Simulation summary

## CsClF₆ (space group No. 166), -2% [11-20] uniaxial strain
DFT-PBEsol results
lowest optical phonon at the zone centre (negative if imaginary): 34.70 cm⁻¹
mean electronic relative permittivity: 2.339
long-wavelength refractive index (mean over directions): 1.529